Formula; Symmetry; System; Method; Result
HgGaAlS3Se; P1; (010) biaxial strain, ε = -1%; r2SCAN; "wavenumber of the lowest-lying optical phonon at the Brillouin zone centre (negative if imaginary) 50.86 cm^-1; mean high-frequency relative permittivity 6.057; mean long-wavelength refractive index 2.461"
InAlBAs3; P3m1; -; MACE-MPA-0 (machine-learned potential); wavenumber of the lowest-lying optical phonon at the Brillouin zone centre (negative if imaginary) 46.87 cm^-1
SrZn2PbTeSe3; Pm; -; r2SCAN; wavenumber of the lowest-lying optical phonon at the Brillouin zone centre (negative if imaginary) 37.98 cm^-1
V5Al; Cmmm; -; PBEsol; wavenumber of the lowest-lying optical phonon at the Brillouin zone centre (negative if imaginary) 146.1 cm^-1
ordered Sc0.25Al0.75N; P3m1; (0001) biaxial strain, ε = -1%; PBEsol; "wavenumber of the lowest-lying optical phonon at the Brillouin zone centre (negative if imaginary) 111.8 cm^-1; Tr(κL)/3 at 300 K 94.69 W/(m K); lattice contribution to the thermal conductivity normal to the c axis at 300 K 121.1 W/(m K); phonon thermal conductivity along the c-axis at 300 K 41.90 W/(m K); Tr(κL)/3 at 300 K with zero isotopic mass variance 94.76 W/(m K)"
Sc2In2AlN5; R-3m; pressure: 3 GPa; PBEsol; "wavenumber of the lowest-lying optical phonon at the Brillouin zone centre (negative if imaginary) 97.07 cm^-1; Tr(κL)/3 at 300 K 9.674 W/(m K); lattice contribution to the thermal conductivity normal to the c axis at 300 K 10.95 W/(m K); phonon thermal conductivity along the c-axis at 300 K 7.120 W/(m K); Tr(κL)/3 at 300 K with zero isotopic mass variance 9.683 W/(m K)"
CdZn5S4Te2; Cm; -; r2SCAN; wavenumber of the lowest-lying optical phonon at the Brillouin zone centre (negative if imaginary) 44.52 cm^-1
TaNi6Sn; P4/mmm; (110) biaxial strain, ε = +2%; HISS; wavenumber of the lowest-lying optical phonon at the Brillouin zone centre (negative if imaginary) 109.5 cm^-1
PtS; P4_2/m; uniaxially strained by -4.5% along [110], zero transverse strain; r2SCAN; wavenumber of the lowest-lying optical phonon at the Brillouin zone centre (negative if imaginary) 81.44 cm^-1
Cu3Au-type Ni3In; -; -; PBEsol; wavenumber of the lowest-lying optical phonon at the Brillouin zone centre (negative if imaginary) 133.0 cm^-1
Na2AcLuS4; P2/m; -; MACE-MPA-0+D3(BJ) (machine-learned potential); wavenumber of the lowest-lying optical phonon at the Brillouin zone centre (negative if imaginary) 54.64 cm^-1
CoZnSi; P2_1/m; -; PBEsol; "wavenumber of the lowest-lying optical phonon at the Brillouin zone centre (negative if imaginary) 110.1 cm^-1; λ 0.235; 300 K electron mean free path 8.632 nm"
MgNiCuZn; F-43m; -; HSE06; wavenumber of the lowest-lying optical phonon at the Brillouin zone centre (negative if imaginary) 127.2 cm^-1
Rb2K2SeS; Pmn2_1; (010) biaxial strain, ε = +0.5%; r2SCAN; "wavenumber of the lowest-lying optical phonon at the Brillouin zone centre (negative if imaginary) 46.13 cm^-1; mean high-frequency relative permittivity 3.329; mean long-wavelength refractive index 1.824"
Zn5Se3STe; Cm; +2% biaxial strain in the (001) plane, other dimensions held; r2SCAN; "wavenumber of the lowest-lying optical phonon at the Brillouin zone centre (negative if imaginary) 52.36 cm^-1; mean high-frequency relative permittivity 6.606; mean long-wavelength refractive index 2.570"
Sc3PtIn2; P4/mmm; -; PBEsol; wavenumber of the lowest-lying optical phonon at the Brillouin zone centre (negative if imaginary) 59.42 cm^-1
Al4P2AsSb; Pmm2; at 1 GPa; PBEsol; "wavenumber of the lowest-lying optical phonon at the Brillouin zone centre (negative if imaginary) 65.53 cm^-1; Tr(κL)/3 at 300 K 28.02 W/(m K); Tr(κL)/3 at 300 K with zero isotopic mass variance 28.39 W/(m K)"
Rb2Ga2SiGe; P-6m2; +3% biaxial strain in the (0001) plane; PBEsol; wavenumber of the lowest-lying optical phonon at the Brillouin zone centre (negative if imaginary) 41.94 cm^-1
TiNbNi2Zn2; P-3m1; [1-100] axis strained uniaxially by -1%; PBEsol; wavenumber of the lowest-lying optical phonon at the Brillouin zone centre (negative if imaginary) 104.8 cm^-1
ZrNi2Cu3; P6/mmm; -; PET-OMat-S (machine-learned potential); wavenumber of the lowest-lying optical phonon at the Brillouin zone centre (negative if imaginary) 14.56 cm^-1
TaNb2N; C2/m; -; PBEsol; wavenumber of the lowest-lying optical phonon at the Brillouin zone centre (negative if imaginary) 126.9 cm^-1
SrMgAg2In2; P-3m1; [1-100], [0001] shear strain component = +3%; r2SCAN; wavenumber of the lowest-lying optical phonon at the Brillouin zone centre (negative if imaginary) 50.24 cm^-1
AuGa; Pnma; -; PBEsol; wavenumber of the lowest-lying optical phonon at the Brillouin zone centre (negative if imaginary) 49.91 cm^-1
SrHfO3; R-3; +2% biaxial strain in the (0001) plane, other dimensions held; PBEsol; "wavenumber of the lowest-lying optical phonon at the Brillouin zone centre (negative if imaginary) 107.5 cm^-1; mean high-frequency relative permittivity 3.928; mean long-wavelength refractive index 1.982; optical anisotropy Δn (ne − no) -0.113"
In2GaAl2As5; Imm2; -; PBEsol; "wavenumber of the lowest-lying optical phonon at the Brillouin zone centre (negative if imaginary) 45.70 cm^-1; Tr(κL)/3 at 300 K 15.30 W/(m K); Tr(κL)/3 at 300 K with zero isotopic mass variance 15.35 W/(m K)"
chalcopyrite CuBSe2; I-42d; -1.5% uniaxial strain along [001]; r2SCAN; "wavenumber of the lowest-lying optical phonon at the Brillouin zone centre (negative if imaginary) 75.14 cm^-1; Tr(κL)/3 at 300 K 6.869 W/(m K); lattice contribution to the thermal conductivity normal to the c axis at 300 K 6.548 W/(m K); phonon thermal conductivity along the c-axis at 300 K 7.512 W/(m K); Tr(κL)/3 at 300 K with zero isotopic mass variance 7.117 W/(m K)"
TiNbGaAl; Pmmm; (100) biaxial strain, ε = -1%; r2SCAN; wavenumber of the lowest-lying optical phonon at the Brillouin zone centre (negative if imaginary) 165.7 cm^-1
Co2AuCu; P4/mmm; -; PET-OMat-S (machine-learned potential); wavenumber of the lowest-lying optical phonon at the Brillouin zone centre (negative if imaginary) 104.5 cm^-1
ScGe2InSe5; P3m1; lattice fixed to that of ScGe2BiSe5; r2SCAN+rVV10; wavenumber of the lowest-lying optical phonon at the Brillouin zone centre (negative if imaginary) 22.80 cm^-1
K3Br2Cl; Cmcm; -; PBEsol; "wavenumber of the lowest-lying optical phonon at the Brillouin zone centre (negative if imaginary) 60.45 cm^-1; mean high-frequency relative permittivity 2.543; mean long-wavelength refractive index 1.595"
InSbS3; Cmc2_1; -; MACE-MPA-0+D3(BJ) (machine-learned potential); wavenumber of the lowest-lying optical phonon at the Brillouin zone centre (negative if imaginary) 23.77 cm^-1
D03 Fe3Ge; -; +3% biaxial (110) strain at constant perpendicular cell length; r2SCAN; wavenumber of the lowest-lying optical phonon at the Brillouin zone centre (negative if imaginary) 157.1 cm^-1